Computed values

iron molybdenum oxide (Fe4Mo2O9) (P-1, #2) was studied in r²SCANh, where its formation energy equals -1.82 eV atom⁻¹.

CsCr2OsO6 (P6322) was studied in r²SCAN+U, where its volume per atom equals 16.5 Å3/atom.

Within r²SCAN+rVV10, TlCd5O(OH)6F5 (P1, #1) is found to have a crystal density of 6.00 g/cm^3 and a cohesive energy of the solid of 3.54 eV atom⁻¹.

tungsten(IV) oxide (Pbcn, #60) was studied in r²SCAN+U, where its shear modulus μ equals 92 GPa and its Young's modulus of elasticity equals 247 GPa.

Within r²SCAN, gallium silicide (Ga5Si) (P-1, #2) is found to have a volume per atom of 19.4 Å3/atom.

Within r²SCAN+rVV10, zirconium ruthenium fluoride (ZrRuF8) (C2/m, #12) is found to have a net magnetic moment μ of 0.00 μB/atom.

Cu2Sn3SiN4 (P21, #4) was studied in r²SCAN+rVV10, where its volume per atom equals 18.5 Å3/atom.

Within r²SCAN, dihafnium silicide(332) surface (I4/mcm, #140) is found to have a surface formation energy of 2.35 J/m2.

the Ti-Co-Ir compound Ti4CoIr (P42/mmc, #131) was studied in r²SCAN, where its volume per atom equals 14.8 Å3/atom.

MnPo (P4/nmm, #129) was studied in r²SCAN, where its crystal density equals 6.72 g/cm^3 and its cohesive energy of the solid equals 3.08 eV atom⁻¹.

Within r²SCAN+U, lanthanum lutetium copper oxide (La7LuCu6O21) (R-3, #148) is found to have a maximum local magnetic moment of 0.83 Bohr magnetons and a magnetization of 0.00 T.

Within r²SCAN, scandium iridium oxide (Sc2IrO5) (P1, #1) is found to have a volume per atom of 11.5 Å3/atom.